## Y4AsSb2Se (Imma, orthorhombic), ordered, space group Imma, 62% unlike pairs
LDA results
remark: doubtful: it includes the strain energy of another functional's geometry
energy relative to the P2/m ordering: 22.05 meV per atom

## MgZnC (P4222)
r2SCAN0 results
median optical transition energy: 6.120 eV

## LaY5Sc2O12 (P1, triclinic)
HSE06+BSE results
remark: doubtful
binding energy E_bind of the lowest momentum-direct exciton: 0.684 eV
lowest dipole-allowed exciton energy: 5.375 eV

## 15R-ZnS, (0001) biaxial strain, ε_∥ = +4.5%, ε_⊥ = 0
r²SCAN results
calculated smallest direct gap: 2.244 eV
lab value: unstrained ZnS (cubic, F-43m): band gap = 3.8 eV (single crystal)

## TaRe2Ga (P4/mmm, tetragonal)
GGA-PBEsol results
ΔE_f: 0.0 eV/atom

## UPd2Sn3 (P6/mmm, hexagonal)
LDA+SOC results
remark: not the ground state
magnetization M: 0.4 μ_B/atom

## NpSi2 (C2/c, monoclinic), (001) biaxial strain, ε_∥ = +4.5%, ε_⊥ = 0
HSE results
remark: doubtful: the result may have an error that comes from the set-up or the analysis
largest atomic spin magnetic moment: 3.705 Bohr magnetons

## Hf4O4TeS3 (Pmm2, orthorhombic)
rev-vdW-DF2 results
V/N: 14 Å3/atom

## Zr2HgGa (P4/mmm, tetragonal)
TM results
V/N: 19 Å3/atom

## Zr4Ti2WBi (Amm2)
r²SCAN results
V/N: 21 Å3/atom

## Tl2GeSe3 (P-1)
r²SCAN results
remark: doubtful
average electron effective mass: 0.44 m₀

## BaPtP6 (C2/m)
PET-OMat-S (machine-learned potential) results
G_VRH: 25.34 GPa
VRH-averaged elastic modulus E: 64.00 GPa
Poisson's ratio from the Hill-averaged bulk and shear moduli: 0.263
longitudinal sound speed in the polycrystalline material: 4.145 km s⁻¹
polycrystalline transverse sound velocity: 2.351 km s⁻¹
θ_D^el: 271.8 K

## TiOCl, free-standing 2D crystal
r²SCAN results
mean NN distance: 2.146 Å
height difference Δz between the highest and lowest atoms: 4.941 Å
unit-cell edge length a: 3.259 Å
lattice constant b: 4.013 Å
⟨d_NN⟩ (Ti site, 6-fold coordination): 2.162 Å

## ScMn2Al5 (I4/mmm, tetragonal), (001) plane strained biaxially by +1.6%
GGA-PBEsol results
V/N: 15 Å3/atom

## Ti3STe5 (P3m1, trigonal), (0001) plane strained biaxially by +3%
rev-vdW-DF2 results
V/N: 26 Å3/atom

## ZnZr4In5 (P4/mmm, tetragonal)
r²SCAN results
D(E) averaged from about 0.2 eV below to about 0.2 eV above E_F: 0.547 states/eV per atom

## ordered GaTe0.5Se0.5 (P-3m1, trigonal), under an applied pressure of 4 GPa
HSE06+D3 results
V/N: 25 Å3/atom

## Pb4Sn3S6Se (Cm), at 4 GPa
GGA-PBEsol results
distance from Sn to its farthest first-shell neighbor: 2.913 Å
relative change in volume ΔV/V_0: -5.894 %

## Y12AlSn3 (P4/mmm, tetragonal)
r²SCAN results
unit-cell edge length a: 4.821 Å
unit-cell parameter c: 19.29 Å
ρ_calc: 5.370 g cm⁻³
mean NN distance: 3.395 Å
shortest Y–neighbor distance in the first coordination shell: 3.371 Å
distance from Y to its farthest first-shell neighbor: 3.431 Å

## Ca2SnO4 (Pbam, orthorhombic), (010) plane strained biaxially by +1.5%
HSE results
calculated smallest direct gap: 4.439 eV
strain energy: 3.786 meV per atom
average of the two in-plane principal stresses (tension taken as positive): 3.231 GPa
lab value: unstrained Ca2SnO4 (Pbam): band gap = 5.05 eV

## Mg4Sn3 (Immm, orthorhombic)
LDA results
V/N: 23 Å3/atom

## CuAl3As2S2 (P-4m2, tetragonal)
r²SCAN results
calculated E_g: 1.6 eV

## SnPtNi6 (P4/mmm)
MACE-MPA-0 (machine-learned potential) results
lowest zone-center optical phonon frequency (negative if imaginary): 66.29 cm^-1

## Heusler FeCo2In (Fm-3m)
r²SCAN results
elastic tensor component C12: 132.7 GPa
elastic tensor component C44: 104.6 GPa
largest atomic spin magnetic moment: 3.059 Bohr magnetons
Poisson's ratio from the Hill-averaged bulk and shear moduli: 0.302
longitudinal sound speed in the polycrystalline material: 5.338 km s⁻¹
polycrystalline transverse sound velocity: 2.842 km s⁻¹